Calculated properties

formula; symmetry; theory; result
ordered K0.25Na0.75; Fm-3m, No. 225; DFT-PBE; "DOS within ~0.4 eV of EF 0.537 states/eV per atom; Drude plasma energy ħω_p averaged over directions 4.428 eV; direction-averaged resistivity scaling figure of merit (ρ0λ) 19.96 10⁻¹⁶ Ω m²; mixing energy relative to Na and K in the Im-3m structure 22.97 meV per atom"
ordered Ge0.25Si0.75; C2, No. 5; DFT-PBEsol; DOS within ~0.4 eV of EF 0.139 states/eV per atom